Simulation summary

thermal ALD of TiSi2 on Si-terminated C54-TiSi2(111) from TiF4, then Si2Cl6, then H2, doses: 10 Pa for 2 s then 100 Pa for 10 s then 100 Pa for 10 s, with 5 s purges by a mean-field microkinetic model on RPBE//rev-vdW-DF2 (worse than guessing on published processes) (remark: this model missed its lab check; some by-products' volatility is assumed; saturation is unsure, as dense layers rebuild the surface; no growth of TiSi2; that may be false, as this functional puts deposition too far uphill) → net Si growth per cycle (400 °C) 0.00 atoms/nm², net Ti growth per cycle (400 °C) 0.00 atoms/nm²
thermal ALD of TaSi2 on Si-terminated TaSi2(10-12) from TaF5, then Si2H6, doses: 10 Pa for 2 s then 100 Pa for 10 s, with 5 s purges by a mean-field microkinetic model on r2SCAN+rVV10//rev-vdW-DF2 (worse than guessing on published processes) (remark: this model missed its lab check; some by-products' volatility is assumed; saturation is unsure, as dense layers rebuild the surface; self-limited growth) → net Si growth per cycle (200 °C) 2.3 atoms/nm², net Ta growth per cycle (200 °C) 1.2 atoms/nm²
thermal ALD of WSi2 on the Si-terminated (112) face of WSi2 in its tetragonal structure (WCl5 pulse, then SiCl4 pulse, then H2 pulse), doses: 10 Pa for 2 s then 100 Pa for 10 s then 100 Pa for 10 s, with 5 s purges by a mean-field microkinetic model on optB88-vdW//rev-vdW-DF2 (worse than guessing on published processes) (remark: this model missed its lab check; some by-products' volatility is assumed; saturation is unsure, as dense layers rebuild the surface; etching; that may be false, as this functional puts deposition too far uphill) → net Si growth per cycle (400 °C) -1.3 atoms/nm², net W growth per cycle (400 °C) -0.66 atoms/nm²